DFT results

CaSO4 in P6222; HSE; theoretical widest band gap in the vicinity of the Fermi level: 7.626 eV; theoretical electronic gap between occupied and empty levels: 7.626 eV
CaHfAs2 in #166, W-on-Hf substitution, in-plane biaxial strain of -0.5%, (0001) orientation (pseudocubic {111}), 1-in-7 substitution; GGA-PBE (remark: doubtful: it includes the strain energy of another functional's geometry); energy of substitution: 3.6 eV
MgGeP2 in Pna21, Si substituting for Ge, 1 in 8; r²SCAN; lattice constant a: 6.723 angstrom; b-axis lattice constant: 8.098 angstrom; unit-cell edge length c: 6.462 angstrom; mean distance between the dopant and its 4 nearest neighbours: 2.259 angstrom; relative change in volume per atom: -0.680 %
silver copper sulfide (AgCuS) in #63, (100) face, t_film = 7.8 Å; revPBE+D3(BJ); ionization energy: 5.3 eV
copper (Cu), (0001)-cut slab, ~14 Å thick, outermost Cu replaced by Co; optB88-vdW; magnetic moment: 0.5 μ_B/atom
Ga2AlAs2Sb in P3m1, (11-20) surface, 4.2 Å film; optB88-vdW (remark: doubtful: it includes the strain energy of another functional's geometry); E_surf: 0.6 J m⁻²
Mg5Zn2O7 in #12; MACE-MPA-0 (machine-learned potential); average volume per atom: 10 Å³/atom
RbLaO2 in #166, (11-20) face, t_film = 5.6 Å; HSE06@PBE; EA: 1.2 eV